First-principles data

crystal & space group & case & method & remark & result \\
\hline
Ga₂AlN₃ & Cc, #9 & Mn-on-Al substitution (Mn_Al), 1 out of 6 & r2SCAN+rVV10 & - & net spin moment of the cell 4 μB; largest spin moment on one atom 3.364 μB \\
Ga₃PAsSb & P2₁, #4 & Sn-on-Sb substitution (Sn_Sb), 1 out of 8 & HSE & doubtful & substitution energy 1.1 eV \\
RbIF (101) surface & I4/mmm, #139 & 8.1 Å thick & PET-MAD-S 1.6 (machine-learned potential) & - & surface energy 0.2 J/m² \\
Zr2TiPd2Ni2As4 & P1 & neutral Ni-on-Zr antisite (11-fold site), 33-atom cell & r²SCAN & - & mean outward shift of the defect site's first shell of neighbours -0.032 Å; largest shift of a host atom 0.141 Å \\
Pb4Sn3S5Se2 & Cm & neutral Pb-on-Sn antisite (site 3 of 3), 42-atom cell, from the pure elements & HSE & - & defect formation energy -0.4 eV \\
MnCo2Se6 & C2/m & - & r2SCAN+rVV10 & - & volume 19 Å³ per atom \\
HfZrAg & P4/nmm, #129 & Zn-on-Ag substitution (Zn_Ag), 1 out of 8 & vdW-DF-cx & - & density of states within about 0.4 eV of the Fermi level 0.915 states/eV per atom \\
Au₅Ag₆Ga & Immm, #71 & - & HSE & - & computed band gap 0.0 eV \\
Nb2WMo4 & R3m & - & BEEF-vdW & - & density of states within about 0.4 eV of the Fermi level 0.529 states/eV per atom \\
Ag₈Al (100) surface & I4/mmm, #139 & 17.1 Å thick & HISS & - & computed band gap 0.0 eV \\
Ce₂Fe₁₂Co₅ & R3̄m, #166 & neutral Co vacancy defect (v_Co) (13-fold site), 38-atom host supercell, chemical potentials taken from the elemental phases & MACE-MPA-0 (machine-learned potential) & - & defect formation energy 1.9 eV \\
Cd₄Zn₃Te₇ & Imm2, #44 & neutral Cd vacancy defect (v_Cd) (site 3 of 4), 28-atom host supercell, chemical potentials taken from the elemental phases & SevenNet-l3i5 (machine-learned potential) & - & defect formation energy 1.6 eV \\
CuZnBi & Cmcm, #63 & 2D form, N = 2 layers & r²SCAN & - & density of states within about 0.2 eV of the Fermi level 0.243 states/eV per atom \\
V2GaC & P63/mmc & Cu substituting for Ga, 1 in 8 & r2SCAN+rVV10 & - & substitution energy 1.1 eV \\
TaNb₂WSe₈ & Pmm2, #25 & neutral Nb vacancy defect (v_Nb) (site 1 of 2), 48-atom host supercell, chemical potentials taken from the elemental phases & r2SCAN+SOC & doubtful: it includes the strain energy of another functional's geometry & defect formation energy 4.5 eV \\
SrN (strontium mononitride) & C2/m, #12 & - & r2SCAN+D3(BJ) & - & density of states within about 0.2 eV of the Fermi level 0.500 states/eV per atom \\